With r2SCAN meta-GGA, we obtain for Bi₂ZnTi₅ in I4/mcm an energy of formation of -0.24 eV/atom. Calculations on BaSn3As3 in R-3 with r2SCAN+rVV10 yield a states at the Fermi level per eV per atom of its element (Ba 5d) of 0.092, a states at the Fermi level per eV per atom of its element (Sn 5s) of 0.075, a states at the Fermi level per eV per atom of its element (Sn 5p) of 0.084, a states at the Fermi level per eV per atom of its element (As 4s) of 0.004 and a states at the Fermi level per eV per atom of its element (As 4p) of 0.11. Calculations on Ta₂Se₉ in C2/c with r2SCAN with spin–orbit coupling yield a valence spin splitting of 0.00 meV, a valence spin splitting coefficient α of 0.00 eV Å, a conduction spin splitting of 0.00 meV and a conduction spin splitting coefficient α of 0.00 eV Å. Calculations on CuYSrS₃ in P2₁/m with r2SCAN meta-GGA yield a mean Bader charge (Sr) of 1.55 e, a mean Bader charge (Y) of 2.01 e, a mean Bader charge (Cu) of 0.39 e and a mean Bader charge (S) of -1.32 e.